Task: estimate the PBEsol result for a Ti vacancy in a stack of monoclinic HfO2(010) between TiN(001) electrodes with 7.5 more O per nm² (in the electrode's outer plane at interface 1, at a site bonded to 5 N + 1 O, 9.4×10¹³ per cm²) (remark: one site in one model; includes another atom's leaving its site; includes a wider rearrangement of the stack; not checked against measurements).
Answer: formation energy at the electrode's Fermi level (against hcp Ti) 5.09 eV

Task: estimate the r2SCAN result for interstitial F in an amorphous HfO₂/amorphous SiO₂ stack between TiN(001) electrodes with 1.7 extra O per nm² (2.6 Å inside the electrode from interface 1 (with the amorphous HfO2), 8.6×10¹³ per cm²) (remark: one site in one model; not checked against measurements).
Answer: formation energy at the electrode's Fermi level (against F2 molecules) 1.73 eV